Computed values

Crystal & System & Functional & Electron affinity [eV] \\
\hline
MnBi$_2$Se$_2$Te$_2$ & freestanding sheet & DFT (PBE) & 4.53 \\